DFT results

We ran SevenNet-l3i5 (machine-learned potential) on Ni3Sb2PCl (space group No. 5) (uniaxial [001] strain of -2%) and found that its volume is 17.4 Å³/atom.
We ran MACE-MPA-0 (machine-learned potential) on Al2NP (space group No. 160) and found that its volume is 15.2 Å³/atom.
When Zn3Y2Sb4 (space group No. 215) (P = 1 GPa) is calculated with LDA, the volume is 30.0 Å³/atom.
We ran PBE on AlGaInSb3 (space group No. 156) (biaxially strained by +0.5% in the (0001) plane) and found that its volume is 32.5 Å³/atom.